DFT results

| formula | symmetry | theory | result |
|---|---|---|---|
| NaBiS2 | P4/nmm | r²SCAN+rVV10, averaged at 300 K | mean hole effective mass mh* 0.36 m_e |
| rhombohedral Tl2Li5 | R-3m, #166 | DFT-r2SCAN | magnetization M 0.00 μB/atom |